Calculated properties

r²SCAN predicts that Ag2Ru2O7 in Fd-3m, #227 has a highest vibration at Γ, without the longitudinal shift of 749 cm⁻¹.

r²SCAN gives Ta7V7MoO37(TeO3) in Cm, #8 a highest vibration at Γ, without the longitudinal shift of 1063 cm⁻¹.

r²SCAN gives Zr5Pb2B8 in P-6m2, #187 a highest vibration at Γ, without the longitudinal shift of 738 cm⁻¹.

r2SCAN+rVV10 predicts that K2Nd18Te21 in P-62m, #189 has a highest vibration at Γ, without the longitudinal shift of 163 cm⁻¹.

r²SCAN gives CsTh2Te3 in P-3m1, #164 a highest vibration at Γ, without the longitudinal shift of 166 cm⁻¹.

r²SCAN predicts that Nb2FeAl3 in R-3m has a highest vibration at Γ, without the longitudinal shift of 557 cm⁻¹.